Computed values

Within DFT (r2SCAN), the (001) surface of Ru₂Ni in Cmcm, #63 (4.2 Å thin film) is found to have an electron work function of 5.09 eV.

Within MS1, As_Se (site 6 of 7) in W₃MoSSe₇ in Pm, #6 (substitution level 1/14) (remark: doubtful: it includes the strain energy of another functional's geometry) is found to have a substitutional energy of 1.56 eV.